Computed values

DFT-PBEsol predicts that a neutral vacant tungsten site (VW) in WMoCuAl5 (P4/mmm) (32-atom supercell) has a mean outward relaxation of the nearest neighbours around the defect of -0.011 angstrom and a largest displacement magnitude among host-lattice atoms of 0.139 angstrom.

DFT-PBEsol predicts that Si (C2/m) has a d_min (non-H atoms only) of 2.316 angstrom.